DFT results

r2SCAN+SOC run on Ti4CuGa5 (space group P4/m), (110) surface, 4.4 Å film finished: density of states within about 0.2 eV of the Fermi level = 1.097 states/eV per atom
r²SCAN run on VMo3Ga2C2 (space group P3m1) finished: density of states within about 0.2 eV of the Fermi level = 0.640 states/eV per atom
LDA run on IrB (space group Cmcm), (100)-oriented surface, d_slab = 8.1 Å finished: density of states within about 0.2 eV of the Fermi level = 0.323 states/eV per atom
r²SCAN run on Hf2ZrC2N (space group P3m1), (11-20)-oriented surface, d_slab = 9.8 Å finished: density of states within about 0.2 eV of the Fermi level = 0.284 states/eV per atom
HSE06 run on BaPdZnAl (space group R3m), (11-20)-oriented surface, d_slab = 4.4 Å finished: density of states within about 0.2 eV of the Fermi level = 0.640 states/eV per atom
HSE06 run on NiCu3 (space group Pmmn) finished: density of states within about 0.2 eV of the Fermi level = 0.269 states/eV per atom
HSE06 run on VPd (space group P4/mmm), (110)-oriented surface, d_slab = 9.4 Å finished: density of states within about 0.2 eV of the Fermi level = 0.829 states/eV per atom
optB88-vdW run on MoGaO4 (space group I4_1md), (110)-oriented surface, d_slab = 4.6 Å finished: density of states within about 0.2 eV of the Fermi level = 0.467 states/eV per atom, spin polarisation near the Fermi level = 6.26 %, largest spin moment on one atom = 0.482 μB
MS-PBEl run on W2Cr (space group Cmcm) finished: density of states within about 0.2 eV of the Fermi level = 0.499 states/eV per atom
PBEsol run on HfAg, (001) film, thickness: approx. 13 Å finished: density of states within about 0.2 eV of the Fermi level = 0.920 states/eV per atom
PBEsol run on IrNiCu2 (space group P4mm) finished: density of states within about 0.2 eV of the Fermi level = 1.019 states/eV per atom, mean Fermi velocity = 2.856 10⁵ m/s, shear modulus (Hill average) = 90.64 GPa, Young's modulus (Hill average) = 239.4 GPa, elastic constant C11 = 366.0 GPa, elastic constant C12 = 150.6 GPa
PBEsol run on TiVGe (space group I4/mmm), (001)-oriented surface, d_slab = 13.8 Å finished: density of states within about 0.2 eV of the Fermi level = 0.817 states/eV per atom
r²SCAN run on Mg2TiAu3 (space group P4/mmm) finished: density of states within about 0.2 eV of the Fermi level = 0.470 states/eV per atom, spin polarisation near the Fermi level = 14.93 %, largest spin moment on one atom = 0.928 μB
PBEsol run on Sc3PdNi2 (space group P4/mmm), (110)-oriented surface, d_slab = 8.9 Å finished: density of states within about 0.2 eV of the Fermi level = 0.666 states/eV per atom
HSE06 run on WRu4Al3 (space group I4/mmm), (100)-oriented surface, d_slab = 10.6 Å finished: density of states within about 0.2 eV of the Fermi level = 0.314 states/eV per atom
r2SCAN+SOC run on Ti2TaW2Mo4 (space group C2/m), (001)-oriented surface, d_slab = 20.1 Å finished: density of states within about 0.2 eV of the Fermi level = 0.802 states/eV per atom